Calculated properties

Ti6AlSn (P-6m2)
functional: r2SCAN
ρ: 5.21 g cm⁻³
energy relative to competing phases: 21 meV atom⁻¹
cohesive energy per atom: 4.67 eV atom⁻¹
N(EF): 0.67 per eV per atom

hexagonal MoNi5 (P-62m)
functional: r2SCAN
minimum site-exchange energy of two unlike atoms: 0.17 eV

tetragonal AgAl2LiSe4 (I-4)
functional: r2SCAN
formation energy: -1.01 eV atom⁻¹

tetragonal BeSe4Zn3 (I-42m)
functional: r2SCAN
bulk modulus K: 69 GPa

trigonal Ga2NiSe4 (P-3m1)
functional: r²SCAN+rVV10
site magnetic moment (max.): 1.32 μB
μ0M: 0.00 T
FM stabilisation energy against the most favourable competing order: -61 meV per magnetic atom

orthorhombic BO6Sc3 (Pnma)
functional: HSE06+D3
formation energy: -3.50 eV atom⁻¹

cubic GeW (P2_13)
functional: r2SCAN
net magnetic moment μ: 0.00 μB/atom

ScAsTe (Pnma), temperature: 300, doping: 20
functional: a constant relaxation time in r²SCAN with spin-orbit coupling
CRTA Seebeck coefficient α at an n-type carrier density of 10²⁰ cm⁻³ and 300 K: -121 μV K⁻¹
S (p-type, 10²⁰ cm⁻³, 300 K, constant τ): 123 μV K⁻¹

orthorhombic Ba2O5Sc2 (Pbam), nickel interstitial
functional: r2SCAN
single-atom nickel binding energy in the host: -2.23 eV
V(host + one Ni atom) − V(host): 10.2 Å3
net cell magnetic moment change ΔM for one added Ni atom: 0.00 μB

CuAuTe4 (P2/c)
functional: r²SCAN+rVV10
formation energy: -0.07 eV atom⁻¹

orthorhombic AlMgSc3 (Cmcm)
functional: r2SCAN
ρ: 2.83 g cm⁻³
energy relative to competing phases: 16 meV atom⁻¹
cohesive energy per atom: 3.71 eV atom⁻¹
N(EF): 0.68 per eV per atom

orthorhombic Ni9Sr2Zn (Cmmm), (101) surface plane
functional: r2SCAN
surface formation energy: 1.48 J m⁻²

tetragonal CoGa2O4 (cobalt gallate) (P4_122)
functional: HSE06
computed smallest direct gap: 2.87 eV

orthorhombic GdIrSb (Pnma), (210) surface plane
functional: RPBE
RPBE-calculated hydrogen adsorption energy ΔE_H*: -0.61 eV
RPBE-calculated adsorption energy E_ads for CO: -1.832 eV
H adsorption energy minus CO adsorption energy (RPBE): 1.22 eV

tetragonal AsTiZr (I4/mmm)
functional: r²SCAN+rVV10
bulk modulus K: 148 GPa

tetragonal P3Pd2Pt2Sr2 (I-4m2), (112) surface plane
functional: r2SCAN
surface formation energy: 0.98 J m⁻²

tetragonal B4Rh4Th (P4_2/nmc)
functional: r2SCAN
formation energy: -0.63 eV atom⁻¹

Ca2Zn3Ge (P-6m2)
functional: r²SCAN+rVV10
volume: 20.9 A^3/atom

orthorhombic BaGe2Mg5 (Immm)
functional: r2SCAN
ρ: 3.46 g cm⁻³
energy relative to competing phases: 27 meV atom⁻¹
cohesive energy per atom: 2.65 eV atom⁻¹
N(EF): 0.23 per eV per atom

monoclinic Ga2Mn3O8 (C2/m)
functional: HSEsol
computed bandgap: 2.51 eV

monoclinic ordered AgIn0.5Ga0.5O2 (P2/m), (11-1) surface plane, slab: large
functional: the study of adsorption in HSE06 (starting from r²SCAN's structures)
ΔE_ads(CO) at the HSE06 level: -0.17 eV

tetragonal ordered Ag2Mg0.875Cd0.125O4 (I-4)
functional: HSE06
computed bandgap: 2.42 eV

Cu3AlSe4 (I-42m), (213) surface
functional: r²SCAN+rVV10
surface formation energy: 0.68 J m⁻²

rhombohedral Nb4Re (R-3m)
functional: r2SCAN
G: 69 GPa
modulus of elasticity in tension: 186 GPa